Simulation summary

Crystal & System & Method & Remark & Result \\
\hline
InGaZnO$_{4}$ with an amorphous structure & O atom (bonded to 1 In, 1 Ga and 2 Zn at 1.89 to 2.30 Å), non-defective cell, melt-quench realization 3 & HSE06 on r²SCAN geometries & such values missed their lab check; a learned potential made the glass & quadrupole coupling C_Q of ¹⁷O 3.24 MHz \\
amorphous In-Ga-Zn oxide (In:Ga:Zn = 1:1:4) & O atom (bonded to 2 Ga and 1 Zn; 3.71 Å from the defect) at an O vacancy (charge +2; the missing O was bonded to 2 In, 1 Ga and 1 Zn; nearest metals In at 1.9 Å, Zn at 2.0 Å, Ga at 2.4 Å, In at 2.6 Å and Zn at 3.2 Å) & r2SCAN & such values missed their lab check; a learned potential made the glass & quadrupole coupling C_Q of ¹⁷O 4.88 MHz; field-gradient asymmetry η 0.41 \\
amorphous InGaZnO_x (In/Ga/Zn molar ratio 4/1/1) & O atom (bonded to 3 In and 1 Zn; 3.28 Å from the defect) at an O vacancy holding one H (charge +1; as H on metal; the missing O was bonded to 2 In, 1 Ga and 1 Zn; nearest metals In at 2.1 Å, Ga at 2.1 Å, In at 2.2 Å, Zn at 2.4 Å and Zn at 3.4 Å) & HSE06 on r²SCAN geometries & such values missed their lab check; a learned potential made the glass & quadrupole coupling C_Q of ¹⁷O 2.18 MHz \\
amorphous In-Ga mixed oxide with a molar In-to-Ga ratio of 3:1 & O atom (bonded to 3 In and 1 Ga; 3.95 Å from the defect) at interstitial H (charge -1; as H on metal; nearest metals In at 1.8 Å, In at 1.9 Å, Ga at 3.1 Å, In at 3.2 Å and In at 3.4 Å) & HSE06 on r²SCAN geometries & such values missed their lab check; a learned potential made the glass; usually not the lowest form at this charge; includes a lasting rearrangement of the glass & quadrupole coupling C_Q of ¹⁷O 2.89 MHz \\
amorphous InGaZnO_x (In/Ga/Zn molar ratio 1/3/2) & O atom (bonded to 2 In and 1 Ga; 3.53 Å from the defect) at interstitial H (charge +1; as a hydroxyl; nearest metals Zn at 2.4 Å, Ga at 2.4 Å, In at 2.7 Å, Zn at 3.1 Å and In at 3.1 Å) & HSE06 on r²SCAN geometries & such values missed their lab check; a learned potential made the glass & quadrupole coupling C_Q of ¹⁷O 5.49 MHz \\
In$_{2}$O$_{3}$ with an amorphous structure & O atom (bonded to 3 In; 3.42 Å from the defect) at interstitial H (charge +1; as a hydroxyl; nearest metals In at 2.5 Å, In at 2.6 Å, In at 2.7 Å, In at 2.8 Å and In at 3.0 Å) & HSE06 on r²SCAN geometries & such values missed their lab check; a learned potential made the glass & quadrupole coupling C_Q of ¹⁷O 5.90 MHz \\
amorphous InGaZnO_x (In/Ga/Zn molar ratio 2/1/1) & O atom (bonded to 1 In, 2 Ga and 1 Zn; 3.55 Å from the defect) at interstitial H (charge -1; as a hydroxyl; nearest metals In at 2.5 Å, Zn at 2.6 Å, Ga at 2.6 Å, In at 2.6 Å and In at 3.0 Å) & r2SCAN & such values missed their lab check; a learned potential made the glass; it may ionize in a larger cell; metals trap two of the electrons, and in HSE06 such forms are almost never as stable as charge +1; includes a lasting rearrangement of the glass & quadrupole coupling C_Q of ¹⁷O 3.29 MHz; field-gradient asymmetry η 0.76 \\
amorphous InGaZnO_x (In/Ga/Zn molar ratio 1/1/2) & O atom (bonded to 2 Ga and 2 Zn at 1.86 to 2.18 Å), non-defective cell, melt-quench realization 3 & LAK on r²SCAN geometries & such values missed their lab check; a learned potential made the glass & quadrupole coupling C_Q of ¹⁷O -2.59 MHz \\
amorphous In-Ga mixed oxide with a molar In-to-Ga ratio of 1:2 & O atom (bonded to 3 Ga; to 4 Ga without the defect; 2.96 Å from the defect) at interstitial H (charge +1; as a hydroxyl; nearest metals Ga at 2.5 Å, Ga at 2.6 Å, In at 2.7 Å, Ga at 2.7 Å and In at 2.9 Å) & HSE06 on r²SCAN geometries & such values missed their lab check; a learned potential made the glass; includes a lasting rearrangement of the glass & quadrupole coupling C_Q of ¹⁷O 4.51 MHz \\
Ga$_{2}$O$_{3}$ with an amorphous structure & O atom (bonded to 3 Ga at 1.84 to 1.97 Å), non-defective cell, melt-quench realization 3 & r²SCAN with semicore states & such values missed their lab check; a learned potential made the glass & quadrupole coupling C_Q of ¹⁷O 5.61 MHz \\
amorphous InGaZnO_x (In/Ga/Zn molar ratio 1/4/1) & O atom (bonded to 3 Ga at 1.85 to 1.94 Å), non-defective cell, melt-quench realization 2 & r2SCAN & such values missed their lab check; a learned potential made the glass & quadrupole coupling C_Q of ¹⁷O 5.56 MHz; field-gradient asymmetry η 0.22 \\
amorphous InGaZnO_x (In/Ga/Zn molar ratio 5/1/6) & O atom (bonded to 2 In and 1 Zn; 2.51 Å from the defect) at an O vacancy (charge +2; the missing O was bonded to 3 In; nearest metals In at 2.3 Å, In at 2.5 Å, In at 3.0 Å, In at 3.2 Å and In at 3.3 Å) & HSE06 on r²SCAN geometries & such values missed their lab check; a learned potential made the glass; includes a lasting rearrangement of the glass & quadrupole coupling C_Q of ¹⁷O 5.79 MHz \\